DFT results

Compound & System & Theory & Remark & Average length of the bonds undergoing the stretching vibration [angstrom] \\
\hline
Si(001)-(2×1) surface terminated with hydrogen except at the reaction site & band of the antisymmetric Ge-H stretch of GeH3 bonded to Ge (4 modes per cell) at the reacting site after the step Ge2H6(g) → GeH3* + GeH3* (at neighbouring atoms of two dimers in one row (bare Ge and bare Ge)), supercell cross-section 2.4 nm² & rev-vdW-DF2 & the product may have lower forms & 1.542 \\
alpha-cristobalite SiO$_2$ (101) surface carrying 4.9 × 10¹⁴ single silanols/cm² & band of the antisymmetric C-H stretch of CH2 bonded to two C (mixed with the antisymmetric C-H stretch of CH2 bonded to C and Si; one mode per cell) at the reacting site after the step O-H* + Si(nPr)Cl3 → O-Si(nPr)Cl2* + HCl, supercell cross-section 1.6 nm² & rev-vdW-DF2 & the product may have lower forms & 1.105 \\